HSE06 on r2SCAN geometries run on amorphous phase of InGaZnO4 (270 K/ps quench), Zn atom (bonded to 4 O; 3.80 Å from the defect) at interstitial H (charge -1; as H on metal; nearest metals In at 1.8 Å, Zn at 2.1 Å, In at 2.8 Å, Ga at 3.1 Å and Zn at 3.3 Å) (remark: such values missed their lab check; a learned potential made the glass; usually not the lowest form at this charge; includes a lasting rearrangement of the glass) finished: ⁶⁷Zn quadrupole coupling constant (C_Q) = -28.3 MHz